Simulation summary

tetragonal intermetallic La2CuZn4Al3 (space group P-4m2) / r²SCAN / absorption of a small sphere in water (400 to 700 nm): 16 μm²/μm³ / absorption of a small sphere in water (700 to 1350 nm): 6.2 μm²/μm³
orthorhombic Fr2ScTe3 (francium scandium telluride) (space group Cmcm) / r2SCAN+rVV10 / absorption of a small sphere in water (400 to 700 nm): 8.6 μm²/μm³ / absorption of a small sphere in water (700 to 1350 nm): 13 μm²/μm³
tetragonal intermetallic TaPd6Ga (space group P4/mmm) / r²SCAN / absorption of a small sphere in water (400 to 700 nm): 9.3 μm²/μm³ / absorption of a small sphere in water (700 to 1350 nm): 2.2 μm²/μm³
tetragonal intermetallic AgAl8 (space group I4/mmm) / r²SCAN / absorption of a small sphere in water (400 to 700 nm): 4.2 μm²/μm³ / absorption of a small sphere in water (700 to 1350 nm): 1.1 μm²/μm³